DFT results

We ran DFT (r2SCAN) on Li2MgSnGe2 (R3m) and found that its density of states within about 0.2 eV of the Fermi level is 0.118 states/eV per atom.
We ran GFN1-xTB (tight binding) on ordered TiSe0.5S0.5 (Imm2, orthorhombic) (-1.5% biaxial strain in the (100) plane) and found that its density of states within about 0.2 eV of the Fermi level is 2.687 states/eV per atom, its mean Fermi velocity is 0.528 10⁵ m/s, its energy relative to the unstrained cell is 3.641 meV/atom and its mean in-plane stress, positive in tension is -2.434 GPa.
When CaGa2C2 (P2/m) is calculated with DFT (PBEsol), the density of states within about 0.2 eV of the Fermi level is 0.319 states/eV per atom.
When CuSb2GaSe5 (P3m1, trigonal) is calculated with optB88-vdW, the density of states within about 0.2 eV of the Fermi level is 0.225 states/eV per atom.
When PdNi (R-3m) (+0.75% biaxial strain in the (0001) plane) is calculated with DFT (PBEsol), the density of states within about 0.2 eV of the Fermi level is 1.597 states/eV per atom, the mean Fermi velocity is 2.904 10⁵ m/s, the spin polarisation near the Fermi level is -76.28 %, the largest spin moment on one atom is 0.786 μB, the energy relative to the unstrained cell is 1.528 meV/atom and the mean in-plane stress, positive in tension is 2.733 GPa.
When Sn3As2 (Pn-3m, cubic) (on the lattice of Zn3As2) is calculated with LAK, the density of states within about 0.2 eV of the Fermi level is 0.307 states/eV per atom.
We ran PW91 on Pt3Ge (C2/m) (remark: doubtful) and found that its density of states within about 0.2 eV of the Fermi level is 0.228 states/eV per atom.
We ran rev-vdW-DF2 on GaGe2InTe5 (P3m1, trigonal) and found that its density of states within about 0.2 eV of the Fermi level is 0.360 states/eV per atom.
We ran WC on Li2AgAl (F-43m) (on the lattice of Li2AgIn) and found that its density of states within about 0.2 eV of the Fermi level is 0.349 states/eV per atom and its mean Fermi velocity is 9.500 10⁵ m/s.
We ran r²SCAN+rVV10 on C15 Mo2Zr (-0.8% biaxial strain in the (001) plane) and found that its density of states within about 0.2 eV of the Fermi level is 0.510 states/eV per atom.
We ran DFT (PBE) on In3YN4 (Pm-3m, cubic) (remark: doubtful) and found that its density of states within about 0.2 eV of the Fermi level is 0.025 states/eV per atom.
When NiCoB2 (P21/m, monoclinic) (-2.4% uniaxial strain along [001], other dimensions held) is calculated with DFT (PBEsol), the density of states within about 0.2 eV of the Fermi level is 0.450 states/eV per atom and the uniaxial stress, positive in tension is -12.95 GPa.